Computed values

Within r²SCAN, Ag solute at the Σ5(310)[001] STGB in fcc Rh (Rh-site substitution, d = 2.3 Å from the GB plane, GB area per solute 0.91 nm²) (remark: this method missed its lab check) is found to have a segregation energy ΔE_seg from a bulk Rh substitutional site (negative if bound) of -0.12 eV.

Within r²SCAN, S at the coincidence interface of Rh(111) with TiN(001) (one solute atom per 1.00 nm², matched at 16:11 surface cells, rotated by 4.3°, TiN strained by 2.4% and -0.8%) (remark: not checked against measurements; an idealized interface, with no sites tried inside the TiN) is found to have a lowest segregation energy, referenced to a substitutional site in bulk Rh (negative values favour segregation) of -1.19 eV.

Cl at the coincidence-lattice interface between Rh(111) and Si-terminated 3C-SiC(111) (substituting for Rh 1.3 Å from the interface plane, one solute atom per 0.75 nm², matched at 4:3 surface cells, rotated by 30°, SiC strained by 0.7% and 0.7%) was studied in r²SCAN (remark: not checked against measurements; an idealized interface, with no sites tried inside the SiC), where its segregation energy ΔE_seg from a bulk Rh substitutional site (negative if bound) equals -0.73 eV.